Computed values

According to HSEsol, ZnHfN2 (I-42d) has a computed direct gap Eg,dir of 3.738 eV.
At the HISS level, rhombohedral In3AlP3Bi (R3m) shows a computed direct gap Eg,dir of 0.834 eV.
At the optB86b-vdW level, trigonal Mg2Al2S3Te2 (P-3m1) (under biaxial strain of -1.6% in the (0001) plane) shows a computed direct gap Eg,dir of 2.693 eV.
At the DD-r2SCANH level, rhombohedral CdLaLuSiO6 (R3) shows a computed direct gap Eg,dir of 6.591 eV.